Calculations on CuNi4Lu (P-6m2) with GGA-PBE yield a largest atomic moment of 0.17 μB, a magnetisation of 0.09 T, a size of the spin polarisation at Fermi level of 33 % and a lead of parallel spins over the best other order of 0.0 meV per magnetic atom.

With r²SCAN, we obtain for Cu5SrGe3 (Cmcm) a formation energy of -0.2 eV/atom.

With r²SCAN, we obtain for pyrite-type MnSe2 (Pa-3) a density of 5.38 g/cm³ and a cohesive energy of 3.39 eV/atom.

Calculations on K2GdCuMo2O10 (P-1) (compare: mixture) with GGA-PBEsol yield a volume in PBEsol of 15.13 Å³ per atom, a formation energy in PBEsol of -2.099 eV per atom and a largest moment on an atom in PBEsol of 6.80 μB.